{"formula": "InSn(010) surface", "sg": "#12", "case": "film thickness 10.1 Å", "xc": "PBEsol", "mean distance to the nearest neighbour [Å]": 3.165, "distance between the film's outermost nuclei [Å]": 7.958, "shortest distance between two atoms [Å]": 3.142}
{"formula": "ordered Zr0.5Ti0.5Si2(110) surface", "sg": "#22", "case": "film thickness 8.5 Å", "xc": "PBEsol", "mean distance to the nearest neighbour [Å]": 2.535, "distance between the film's outermost nuclei [Å]": 7.574, "shortest distance between two atoms [Å]": 2.452}
{"formula": "Mg2Zn(001) surface", "sg": "#15", "case": "film thickness 5.0 Å", "xc": "PBE", "mean distance to the nearest neighbour [Å]": 2.938, "distance between the film's outermost nuclei [Å]": 2.651, "shortest distance between two atoms [Å]": 2.900}
{"formula": "B2 LiMg", "sg": "#221", "xc": "PBEsol", "remark": "doubtful", "mean distance to the nearest neighbour [Å]": 2.959}
{"formula": "ordered Mg0.5Zn0.5F2(010) surface", "sg": "#65", "case": "film thickness 13.5 Å", "xc": "PBE", "mean distance to the nearest neighbour [Å]": 1.995, "distance between the film's outermost nuclei [Å]": 12.89, "shortest distance between two atoms [Å]": 1.944}
{"formula": "zinc-blende ZnS(110) surface", "case": "film thickness 11.4 Å", "xc": "PBEsol", "mean distance to the nearest neighbour [Å]": 2.281, "distance between the film's outermost nuclei [Å]": 9.773, "shortest distance between two atoms [Å]": 2.247}
{"formula": "MgScGe2(010) surface", "sg": "#38", "case": "film thickness 8.1 Å", "xc": "PBEsol", "mean distance to the nearest neighbour [Å]": 2.648, "distance between the film's outermost nuclei [Å]": 6.494, "shortest distance between two atoms [Å]": 2.470}
{"formula": "NaSbSeTe(11-20) surface", "sg": "#160", "case": "film thickness 6.3 Å", "xc": "PBEsol", "mean distance to the nearest neighbour [Å]": 2.765, "distance between the film's outermost nuclei [Å]": 4.419, "shortest distance between two atoms [Å]": 2.499}
{"formula": "LaCuSbO", "sg": "P4/nmm", "case": "(100) surface, 8.2 Å film", "xc": "PBE", "mean distance to the nearest neighbour [Å]": 2.407, "distance between the film's outermost nuclei [Å]": 6.056, "shortest distance between two atoms [Å]": 2.274}
{"formula": "GeSSe", "sg": "#156", "case": "2D sheet, 2L", "xc": "PBE+D3(BJ)", "mean distance to the nearest neighbour [Å]": 2.478, "height between the outermost atoms [Å]": 8.754, "mean spacing of the layers [Å]": 5.846}
{"formula": "GaAl4As3Sb2(11-20) surface", "sg": "#160", "case": "film thickness 4.2 Å", "xc": "PBE", "mean distance to the nearest neighbour [Å]": 2.472, "distance between the film's outermost nuclei [Å]": 2.993, "shortest distance between two atoms [Å]": 2.417}
{"formula": "NiSi(001) surface", "sg": "#59", "case": "film thickness 18.7 Å", "xc": "PBEsol", "mean distance to the nearest neighbour [Å]": 2.331, "distance between the film's outermost nuclei [Å]": 17.23, "shortest distance between two atoms [Å]": 2.325}